Calculated properties

formula & case & method & remark & result \\
\hline
m-O$_2$Zr & defect pair of a vacant oxygen site and a substitutional germanium impurity at the zirconium site, charge 0, on the O site with 3 Zr at 2.05 to 2.16 Å, atom: Ge with 3 O at 1.90 to 2.03 Å, part of the defect & PBEsol ΔSCF on r2SCAN geometries & such values missed their lab check & Ge 2p core-level shift with respect to Ge_Zr in the 0 charge state -1.05 eV \\
gas-phase dissociative ionization e⁻ + HfPhCl3 → HfPhCl2⁺ (rearranged) + Cl + 2 e⁻ & - & PBE0-D3(BJ)//ωB97X-D3(BJ) & not checked against measurements & thermodynamic threshold (T = 0 K) 11.94 eV \\
an extra Mo atom in amorphous SiOCN with 11% H & Fermi level at mid-gap & HSE06 on r2SCAN geometries & not checked against measurements; the glass is a bond-switching model; no lower charge was tried & charge state with the lowest formation energy 0.00 e \\
CH$_3$CCHCCH* → CH$_2$CCHCCH* + H* on Mo(321) & - & harmonic transition-state theory on r2SCAN+rVV10//rev-vdW-DF2 & the same calculation in rev-vdW-DF2 missed its lab check on barriers & log10 k$_{fwd}$ (s⁻¹) at 200 °C 9.0; log10 k$_{fwd}$ (s⁻¹) at 300 °C 9.7; log10 k$_{fwd}$ (s⁻¹) at 400 °C 10.1; log10(k$_{rev}$/s⁻¹) at 300 °C, per site at unit coverages 6.5 \\
gaseous RuH2(CO)2 & name: dicarbonyldihydridoruthenium & ωB97X-D3(BJ) & - & Hirshfeld charge on Ru 0.25 e; Hirshfeld charge q(H) per atom -0.07 e; Hirshfeld charge q(CO) of each carbonyl ligand -0.06 e \\
GaEt3 adsorbed on TiN(111), with a full layer of O in the places of the next N & 1.08 intact molecules per nm² & r2SCAN+rVV10 & an idealized termination & surface deformation energy 0.01 eV; E(adsorbate in adsorbed geometry) − E(relaxed free adsorbate) 0.04 eV; interaction energy (E$_{int}$) of the distorted fragments, adsorbate and surface -0.82 eV; ΔE$_c$,nl on adsorption (nonlocal dispersion term) -0.60 eV \\
Mn at the Σ7 (111) twist grain boundary in fcc Cu & substitutional at Cu site, 0.86 solute atoms/nm² & r2SCAN + Landauer transport & this method missed its lab check on pure metals' clean boundaries; the solute changed the boundary's structure; the functionals differ widely on the added resistance; what a magnetic solute adds depends strongly on the functional; may not be converged & specific resistance, ↑ spin channel only 0.207 fΩ m²; RA_↓ 0.250 fΩ m² \\
α-quartz O$_2$Si & interstitial lithium, total magnetic moment 1 μB for q = 0 and 0 μB for q = -1 & DD-r2SCAN & one charge is never the lowest (negative U); such values missed their lab check & structural relaxation energy of the q = 0 state from the atomic positions of the q = -1 state 2.31 eV; structural relaxation energy of the q = -1 state from the atomic positions of the q = 0 state 2.84 eV \\
near-interface N dangling bond back-bonded to three Ga for Si$_3$N$_4$ on polar GaN faces & 1.0 Å deep in GaN, interface 2, N-face (000$\bar{1}$) GaN/Si$_3$N$_4$ & HSE06 & one site in one model & net spin polarization N↑ − N↓ in charge state -1 0.00 Bohr magnetons; shortest bond distance from the N atom, to a neighbouring Ga, charge state -1 1.838 Å; net atomic charge on the N atom from IAO population analysis, charge state -1 -0.93 e \\
one Ti atom on free-standing monolayer h-BN with a single B vacancy whose 3 rim atoms are replaced by O & - & r2SCAN+rVV10 & not checked against measurements & through-sheet diffusion barrier from where the atom lands 1.77 eV \\
reaction Co(Me-amd)2* + H* → Co(Me-amd)* + HMe-amd* on Si-terminated CoSi2(111) & HMe-amd: N,N'-dimethylacetamidine, Me-amd: N,N'-dimethylacetamidinate & optB88-vdW//rev-vdW-DF2 & the same calculation in rev-vdW-DF2 missed its lab check & activation energy relative to the separately adsorbed reactants 0.83 eV \\
adlayer of CH$_3$O on Si-terminated PtSi(011) (axes b < a < c) & slab area 1.58 × 10⁻¹⁴ cm² per cell & rev-vdW-DF2 & the surface itself rearranges; may be far too high, as forms that rebuild the surface were set aside & work function Φ at 7.6 nm⁻² 3.59 eV; layer-averaged Bader charge of the adsorbates at a surface density of 7.6 nm⁻² -0.81 e; work function Φ at 10.1 nm⁻² 3.66 eV; layer-averaged Bader charge of the adsorbates at a surface density of 10.1 nm⁻² -0.80 e; work function Φ at 10.8 nm⁻² 3.22 eV; layer-averaged Bader charge of the adsorbates at a surface density of 10.8 nm⁻² -0.81 e \\